{"compound": "Y5As3", "space_group": "P63/mcm", "system": "Hf substituting for Y (15-fold site), 1 in 20", "method": "r2SCAN+D3(BJ)+SOC", "remark": "doubtful: it includes the strain energy of another functional's geometry", "substitution energy E_sub [eV]": 1.27}
{"compound": "YPt2In(010) surface", "space_group": "P2_1/m", "system": "thickness t = 4.4 Å", "method": "DFT-r2SCAN", "WF [eV]": 3.78}
{"compound": "PtS2", "system": "neutral Pt-on-S antisite in a sheet, 36-atom cell, S-rich", "method": "DFT-r2SCAN", "E_f [eV]": 3.40}
{"compound": "Cd3Zn3S2Se4", "space_group": "Pm", "method": "DFT (LDA)", "calculated largest spacing between adjacent energy levels near the Fermi level [eV]": 0.511, "calculated E_LUMO − E_HOMO [eV]": 0.511}
{"compound": "Ti2Ag5(110) surface", "space_group": "I4/mmm", "system": "thickness t = 8.2 Å", "method": "SevenNet-0 (machine-learned potential)", "surface formation energy [J m⁻²]": 1.09}
{"compound": "CrIr", "space_group": "P-6m2", "method": "DFT-PBEsol", "density of states within about 0.4 eV of the Fermi energy [states/eV per atom]": 0.922}
{"compound": "RuNi4Al5(101) surface", "space_group": "P4/mmm", "system": "thickness t = 11.4 Å", "method": "DFT-PBEsol", "surface formation energy [J m⁻²]": 2.61}
{"compound": "ScHfN", "space_group": "P3m1", "method": "DFT-PBEsol", "wavenumber of the lowest-lying optical phonon at the Brillouin zone centre (negative if imaginary) [cm^-1]": 175.0}
{"compound": "Hg5ZnS3Se3", "space_group": "P3m1", "system": "phosphorus dopant on a sulfur site (site 3 of 3), site fraction 1/9", "method": "DFT-r2SCAN", "length of lattice vector a [Å]": 4.200, "cell length c [Å]": 20.87, "average distance from the dopant site to its 4 nearest neighbors [Å]": 2.412, "ΔV/V (per-atom volumes) [%]": -0.172}
{"compound": "Ag2Cu", "space_group": "P4/nmm", "method": "DFT-HSE06", "remark": "doubtful: it includes the strain energy of another functional's geometry", "E_form [eV per atom]": 0.04}
{"compound": "TiVMo6", "space_group": "P4/mmm", "system": "zirconium dopant on a vanadium site, site fraction 1/4", "method": "LDA (VWN)", "density of states within about 0.4 eV of the Fermi energy [states/eV per atom]": 0.695}
{"compound": "BaAgF6(11-20) surface", "space_group": "R-3m", "system": "thickness t = 11.3 Å", "method": "SevenNet-0 (machine-learned potential)", "surface formation energy [J m⁻²]": 0.10}